Formula  Symmetry  Case  Functional  Remark  Result
DyAlO3  Pnma  -  PBEsol, with the gap widened to HSE06's  4f levels left out  electronic permittivity with the gap widened to HSE06's 3.7; static permittivity with the gap widened to HSE06's 18.7
InAlTe2  I4/mcm  -  hybrid DFT (HSE06)  -  complexity factor of the electrons in HSE06 1; electron mass in HSE06, in the lightest direction 0.39 mₑ; electron mass in HSE06, in the heaviest direction 0.45 mₑ; least vertical distance from the electrons' band to the next, near its edge, in HSE06 1.9 eV; assured complexity factor of the electrons in HSE06 1; assured density-of-states mass of the electrons in HSE06 0.41 mₑ
HgZn3Te4  I-42m  temperature: 300, mass of: Hg, mass: 65.4  Boltzmann equation in r2SCAN+rVV10, with Hg's mass set to 65.4  -  share of the lattice thermal conductivity that is tunnelling between modes at 300 K by the Boltzmann equation in r2SCAN, with one element's mass changed 2.21 %; share of the heat-carrying phonons' scattering that is by four-phonon collisions at 300 K by the Boltzmann equation in r2SCAN, with one element's mass changed 31.1 %; free path beyond which half of the heat is carried at 300 K by the Boltzmann equation in r2SCAN, with one element's mass changed 128.5 nm; lattice thermal conductivity along a at 300 K by the Boltzmann equation in r2SCAN, with one element's mass changed 5.97 W/(m K); lattice thermal conductivity along b at 300 K by the Boltzmann equation in r2SCAN, with one element's mass changed 5.97 W/(m K); lattice thermal conductivity along c at 300 K by the Boltzmann equation in r2SCAN, with one element's mass changed 5.29 W/(m K)
Cu5ZnP  P4/mmm  -  r2SCAN, from the Fermi surface  -  mean plasma frequency 6.57 eV
CsYZnTe3  Cmcm  -  r2SCAN+rVV10  -  bulk modulus 23 GPa
Ti4GaN2  Cmcm  -  DFT (r2SCAN)  -  plasma energy in r2SCAN 3.07 eV; resistivity at 300 K of a square wire 8 nm wide in r2SCAN 26.4 μΩ cm; phonon-limited resistivity at 77 K by Ziman's formula in r2SCAN 2.95 μΩ cm; Drude lifetime of the electrons at 300 K 14.4 fs; rise of the phonon-limited resistivity with temperature at 300 K in r2SCAN 0.431 % per K; ratio of the highest to the lowest resistivity by direction in r2SCAN 4.07
ZnAs  Pbca  -  TASK  -  calculated excess of the least direct gap over the band gap in TASK 0.41 eV
Nb4SiC3 MAX phase  -  -  r2SCAN+rVV10  -  net magnetic moment 0.0 μB/atom